PbGeBr4 (P2/m) by HSE06 (remark: doubtful: it includes the strain energy of another functional's geometry) => energy relative to the C2 structure 13.64 meV/atom